Calculations on ordered In0.5Ga0.5N in P-4m2, No. 115 with rSCAN (remark: doubtful: it includes the strain energy of another functional's geometry) yield a ΔH_mix relative to GaN (F-43m) and InN (F-43m) of 52.48 meV atom⁻¹.